First-principles data

Crystal  Space group  Method  Result  observed
LuVO3  Pnma  r2SCAN+U  largest atomic moment 1.52 μB; magnetisation 0.43 T; lead of parallel spins over the best other order 5 meV per magnetic atom  ordered moment = 1.18 μB (distorted perovskite, for V, 4.2 K, neutron diffraction)
RuMn₂Ba₃O₉  R3m  r2SCAN+U  largest atomic moment 2.57 μB; magnetisation 0.00 T  -